Computed values

Task: estimate the DFT-PBEsol result for the (110) facet of cubic BN (6.4 Å film).
Answer: E_vac − E_CBM 4.46 eV
Experimentally, BN (cubic, F-43m) has an electron affinity of -0.3 eV.

Task: estimate the r²SCAN+rVV10 result for a sheet of BiSbSe2Te (space group R3m) (1 layer).
Answer: E_vac − E_CBM 4.66 eV

Q: What does DFT (LDA) give for a sheet of As2O3 (space group P21/c, No. 14) (1 layer)?
A: The E_vac − E_CBM is 2.30 eV.

Q: What does PW91 give for a (0001) film of Ba3GaN3 (about 8 Å thick (on the ordered crystal's own axes), with In for the outermost Ga)?
A: The E_vac − E_CBM is 2.40 eV.